DFT results

Crystal; Symmetry; Theory; Result
Ba4HgI5; Immm; r2SCAN+rVV10; unsigned on-site spin magnetic moment (Hg, w/ SOC) 0.41 μ_B
PbInSeI; R3m; r2SCAN+rVV10 shifted to the HSE06 gap; "calculated offset of the absorption onset above the band gap 0.74 eV; lowest photon energy with direct absorption coefficient α_dir ≥ 10 μm⁻¹ 2.00 eV; direct optical absorption coefficient α at λ = 589 nm 12 per μm; theoretical maximum power conversion efficiency of a 0.5 μm thick solar cell from direct absorption 15.3 %"
Zr4Ti3; P63/m; r²SCAN; "perceptual lightness L* 83; CIELAB red-green coordinate a* 0.00; CIELAB yellow-blue coordinate b* 0.00; CIELAB chroma C* 0.00"
NdS2; P4/nmm; r²SCAN; "small-sphere absorption in water over the 400–700 nm range 27 μm²/μm³; small-sphere absorption in water over the 700–1350 nm range 5.3 μm²/μm³"